Task: estimate the r2SCAN result for Mn$_{16}$SiC$_4$ [No. 12].
Answer: average atomic basin volume of manganese from Bader analysis 11.4 Å3, average atomic basin volume of silicon from Bader analysis 15.5 Å3 and average atomic basin volume of carbon from Bader analysis 10.1 Å3

Task: estimate the HSE06 result for Na$_3$MoF$_7$ [No. 8].
Answer: calculated band gap 3.9 eV

Q: What does r2SCAN give for the 121Sb Mössbauer spectrum of Cr$_2$Ni$_9$Sb [No. 123]?
A: The chemical isomer shift of antimony with respect to InSb is 3.12 mm/s, the signed quadrupole coupling constant (QCC) of Sb is -1.24 mm/s, the V$_{zz}$ at the Sb nucleus is 2.84 ×10²¹ V/m² and the η$_Q$(Sb) is 0.00.

Task: estimate the r2SCAN+rVV10 result for YSnTe [No. 129].
Answer: calculated band gap with SOC 0.00 eV